Computed values

CdZn3S2Te2 [Cmm2], +1.5% uniaxial strain along [001]; rSCAN; computed direct gap Eg,dir 1.099 eV